According to r²SCAN, hexagonal Th₂ZrS₆ in P6̄2m has a G-modulus of 48 GPa and an E-modulus of 128 GPa.
At the r²SCAN level, hexagonal ScNi₂Al₃ in P6/mmm shows a G-modulus of 82 GPa and an E-modulus of 203 GPa.
At the PBE level, Ta2C in Pnnm (no spin) shows a G-modulus of 142 GPa and an E-modulus of 361 GPa.
At the PBE level, orthorhombic NdReB₂ in Pnma shows a G-modulus of 116 GPa and an E-modulus of 289 GPa.
According to PBE, Lu2TaW2Si4 in P21/c has a G-modulus of 106.6 GPa.
According to PBE, monoclinic Y₂RuIrGa₂ in P2₁/m has a G-modulus of 31 GPa and an E-modulus of 85 GPa.
At the r²SCAN level, MnPt5P in P4/mmm shows a G-modulus of 77.4 GPa and an E-modulus of 208 GPa.
At the r2SCAN+rVV10 level, orthorhombic Fe₂S₃ in Cmc2₁ shows a G-modulus of 19 GPa and an E-modulus of 46 GPa.
According to r²SCAN, LaBeAl in P-6m2 has a G-modulus of 33.8 GPa and an E-modulus of 86 GPa.
At the PBE level, orthorhombic CaHfTa₂N₅ in Cmcm (non-spin-polarized) shows a G-modulus of 127 GPa and an E-modulus of 316 GPa.
At the r²SCAN level, orthorhombic Li₂SiO₃ in Aem2 shows a G-modulus of 58 GPa and an E-modulus of 142 GPa.
At the r²SCAN level, tetragonal Pd₂Au₇In₃ in P4/mmm shows a G-modulus of 32 GPa and an E-modulus of 88 GPa.